Computed values

Ir2CoAl3 (P4/mmm)
functional: HISS
lowest zone-centre optic mode frequency (negative when imaginary): 99.10 1/cm

Ba2AlNbO6 (Fm-3m), on the lattice of Ba2AlBiO6
functional: HSE06
lowest zone-centre optic mode frequency (negative when imaginary): 124.1 1/cm

NaAgLiSb (P63mc), +1% biaxial strain in the (0001) plane, other dimensions held
functional: PBEsol
lowest zone-centre optic mode frequency (negative when imaginary): 35.95 1/cm

ordered Cd0.4Zn0.6O (Cm)
functional: PET-MAD-S 1.6 (machine-learned potential)
lowest zone-centre optic mode frequency (negative when imaginary): 58.27 1/cm